Computed values

Within Boltzmann equation in PET-MAD, on a structure that the potential relaxed and DFT didn't, NaGaGeP2 in R3m (temperature: 300) is found to have an average lattice thermal conductivity at 300 K from the Boltzmann transport equation with a machine-learned potential of 5.95 W/m-K, a κ_L along the highest-κ_L direction (BTE, MLIP, 300 K) of 7.80 W/m-K, a smallest eigenvalue of κ_lat (ML potential, phonon BTE, T = 300 K) of 2.26 W/m-K, a κ_L anisotropy (max/min) at 300 K from the phonon BTE with an ML potential of 3.45, a directionally averaged lattice thermal conductivity κ_L of the isotopically pure crystal at 300 K from the phonon BTE with an ML potential of 6.11 W/m-K and an average phonon linewidth-to-frequency ratio at 300 K from the Boltzmann transport equation with a machine-learned interatomic potential of 1.6 %.